First-principles data

When the reaction Ru(tmm)(CO)3 → RuC7H6O3* (in which the surface's Si-N bond parts; Ru(tmm)(CO)3 = tricarbonyl(trimethylenemethane)ruthenium) on amorphous Si₂N₂O substrate exposing 1.7 NH₂, 3.4 OH and 3.4 NH sites per square nanometer (1.18 nm² supercell) is calculated with HSE06-D3(BJ)//r²SCAN+rVV10 (remark: r2SCAN+rVV10 missed its lab check on barriers; its edge-sharing tetrahedra may be unusually reactive; one patch of a glass that a learned potential made; the slab has a lower form), the activation energy E_a referenced to the adsorbed state is 2.24 eV and the transition-state energy relative to the separated reactants is 1.45 eV. When gaseous Cu(OAc)2⁺ (cation of: bis(acetato)copper) is calculated with ωB97M-V//ωB97X-D3(BJ), the spin multiplicity of the lowest electronic state is 1. We ran r²SCAN+rVV10 on vacancy-compensated In-doped Pca2₁ ZrO₂, In on 6.25% of cation sites and vacancies on 1.56% of O sites ((111) epitaxial film, 0% biaxial strain, alloy modeled by one Zr₃₀In₂O₆₃ SQS) (remark: not checked against measurements) and found that its mean static dielectric constant at fixed strain is 24.6, its ε_⊥ (static, normal to the film plane, fixed strain) is 24.4, its average high-frequency dielectric constant ε_∞ is 5.00, its κ along the long axis a (static, fixed strain) is 20.9, its ε_22(0), electronic plus ionic, at fixed strain is 25.8 and its static dielectric constant along the polar c axis at fixed strain is 27.3. When an isolated system of one neutral zinc atom and one neutral molybdenum atom (zero of energy at infinitely separated atoms, lowest electronic state obtained) is calculated with scalar-relativistic MP2 (remark: not checked against measurements), the interaction potential at an internuclear distance of 2.2 Å is 0.570 eV, the interaction potential at an internuclear distance of 2.4 Å is -0.067 eV and the interaction potential at an internuclear distance of 2.6 Å is -0.286 eV. When the Fᵢ–N_O center in quartz (SiO₂) in P3₂21, #154 (charge 0, C1 symmetry, local vibrational mode: the only one, shared by the defect's N and F, in a phonon gap) is calculated with r2SCAN meta-GGA (remark: its lab check passed, but had no case like this), the ν_harm(¹⁵N) − ν_harm(¹⁴N) for isotopic substitution of the defect N is -18.7 1/cm and the harmonic frequency shift on substituting ³⁰Si for ²⁸Si at a neighboring site 1.71 Å from the defect N atom is -1.0 1/cm. We ran r²SCAN-D4//ωB97X-D3(BJ) on the gas-phase electron-impact dissociative ionization e + GeF₂(OH)₂ → GeF₂(OH)⁺ + OH + 2e (remark: not checked against measurements) and found that its E_th (thermochemical, 0 K) is 13.55 eV. We ran r²SCAN on HSE06 geometries on interstitial Fe in wurtzite GaN in P63mc (charge +1, spin 3/2, about C3v symmetry, nucleus: N with 4 Ga at 1.95 to 2.00 Å, 2.47 Å from the atom with the most spin, mean of 3 alike) and found that its ¹⁴N nuclear quadrupole coupling constant is -0.34 MHz and its net spin within the atom's Voronoi cell is 0.032 electrons. We ran HSE06 ΔSCF on r²SCAN geometries on a Ga atom (with a share of the trapped electrons; neighbours O at 1.82, 1.91 and 1.92 Å; nearest metal In at 2.69 Å; 1.37 Å from the defect) at an O vacancy (charge 0; the missing O was bonded to 1 In, 1 Ga and 1 Zn; nearest metals Ga at 1.4 Å, Zn at 2.0 Å, In at 2.0 Å, In at 3.3 Å and Zn at 3.4 Å) in amorphous In-Ga-Zn oxide (In:Ga:Zn = 2:3:1) (remark: not checked against measurements; a learned potential made the glass) and found that its E_B(Ga 2p) − ⟨E_B(Ga 2p, defect-free film)⟩ is -0.21 eV. When an O atom (in ClMoO2; bonded to Mo, and to W of the surface; one of 2 alike) of reacted MoO2Cl2 (split into ClMoO2 (on W) and Cl (on W)) on bare W(110) (coverage 0.88 per nm²) is calculated with r²SCAN ΔSCF on r²SCAN+rVV10 geometries (remark: not checked against measurements; other products may be lower), the chemical shift of the oxygen 1s binding energy relative to oxygen bonded to molybdenum in MoO₂Cl₂ vapour, corrected by adding the work function of the adsorbate-free surface is -3.51 eV, the initial-state O 1s chemical shift referenced to Mo-bonded O in the free MoO₂Cl₂ molecule, after adding the surface's pre-adsorption work function is -0.58 eV and the screening term in ΔE_B(O 1s) relative to Mo-bound O in MoO₂Cl₂(g), with the adsorbate-free work function φ added to the Fermi-referenced E_B is -2.93 eV. We ran B3LYP-D4/C-PCM on aqueous-phase scission of the vanadium–oxygen bond in VO(OH)₂-OVO(OH)₂ (a molecular model for V₂O₅) by the HF₂⁻ ion (3 extra explicit H2O, [etchant] = 1 M, incoming ligand coordinates to the metal first) (remark: this method missed its lab check; the metal has fewer neighbors than in many solids, so may react far more easily than its film; the metal may hold too few waters; ωB97M-V's barriers on metals are below measured ones; forms with a further bridge, which can be much lower, were left out) and found that its ΔG(lower → upper point) at T = 25 °C using the barrier-determining pair from ωB97M-V is 24.4 kJ mol⁻¹. When Zr(N(CH3)2)4 adsorbed on Si-terminated ZrSi2(021) (axes c < a < b) is calculated with rev-vdW-DF2 (remark: this method missed its lab check), the energy of adsorption (negative = exothermic) is -2.28 eV and the ΔE_f [Zr(s), CH₄(g), NH₃(g), H₂(g) reference] is 3.59 eV. We ran HSE06-D3(BJ)//r²SCAN+rVV10 on the reaction CH4(g) + H* → CH3* + H2(g) (exchange with a surface group; the two bonds swap partners) at a surface Si atom on hydrogen-covered 4H-SiC(0001) (0.98 nm² surface cell) (remark: not checked against measurements) and found that its E_a (relative to the adsorbed state) is 3.28 eV, its transition-state energy relative to the separated reactants is 3.16 eV, its E_a,rev (from adsorbed products) is 3.05 eV and its ΔE‡_overall, largest rise from any state to a subsequent one, desorption step included is 3.28 eV.